Computed values

PW91 predicts that Fe2CoNi (Pmmm) has a density of states within about 0.2 eV of the Fermi level of 0.927 states/eV per atom, a mean Fermi velocity of 3.129 10⁵ m/s, a spin polarisation near the Fermi level of -60.04 % and a largest spin moment on one atom of 2.560 μB. DFT (r2SCAN) predicts that cubic LaAg (Pm-3m) has a density of states within about 0.2 eV of the Fermi level of 0.836 states/eV per atom and a mean Fermi velocity of 5.345 10⁵ m/s. DFT (PBEsol) predicts that orthorhombic Ca2GaSn (Amm2) has a density of states within about 0.2 eV of the Fermi level of 0.324 states/eV per atom and a mean Fermi velocity of 4.353 10⁵ m/s. PBE+D3 predicts that cubic MgAg2In (Fm-3m) (uniaxial strain ∥ [111]: -1.5%) (remark: doubtful: the k-mesh, or the interpolation on it, may be too coarse) has a density of states within about 0.2 eV of the Fermi level of 0.206 states/eV per atom and a mean Fermi velocity of 14.37 10⁵ m/s. DFT (PBEsol) predicts that hexagonal Cu3PSb (P-6m2) (at 5 GPa) (remark: doubtful: the k-mesh, or the interpolation on it, may be too coarse) has a density of states within about 0.2 eV of the Fermi level of 0.603 states/eV per atom. DFT (PBEsol) gives a sheet of VMoO5 (-2% uniaxial strain in its plane, at right angles to a shortest lattice vector) a density of states within about 0.2 eV of the Fermi level of 0.223 states/eV per atom, a spin polarisation near the Fermi level of 27.71 %, a largest spin moment on one atom of 0.346 μB and a uniaxial stress, positive in tension of -0.608 N/m. DFT (PBEsol) predicts that AuInSe2 (P3m1) has a density of states within about 0.2 eV of the Fermi level of 0.188 states/eV per atom. rSCAN gives B2 PdAl ((110) in-plane biaxial strain of +1%) a density of states within about 0.2 eV of the Fermi level of 0.306 states/eV per atom and a mean Fermi velocity of 10.92 10⁵ m/s.